DFT results

With r2SCAN+U, we obtain for Sr$_4$MnTiO$_8$ (Cmmm, #65) (at 300 K) a lattice thermal conductivity within one 100 nm grain (a) of 5.6 W/(m K), a lattice thermal conductivity within one 100 nm grain (b) of 3.8 W/(m K) and a lattice thermal conductivity within one 100 nm grain (c) of 5.5 W/(m K).

Calculations on Ag2InGaTe4 (I-42m) (at 300 K) with r2SCAN+rVV10 yield a frequency below which heat is carried in 100 nm grains (50%) of 36 cm-1 and a frequency below which heat is carried in 100 nm grains (90%) of 80 cm-1.

Calculations on TiSi$_2$O$_6$ (C2/c, #15) (at 300 K) with r2SCAN meta-GGA yield a frequency below which heat is carried (50%) of 93 cm-1 and a frequency below which heat is carried (90%) of 286 cm-1.

With r2SCAN meta-GGA, we obtain for ZnMoTeO$_6$ (P2$_1$2$_1$2, #18) a refractive indices for light polarised (along a) of 2.206, a refractive indices for light polarised (along b) of 2.256 and a refractive indices for light polarised (along c) of 1.972.